Q: What does DFT (r2SCAN) give for Tl2AgF8 (No. 12)?
A: The number of electrons in occupied 2p states per F atom is 5.6 and the occupied F 2p band center relative to the valence band maximum is -2.89 eV.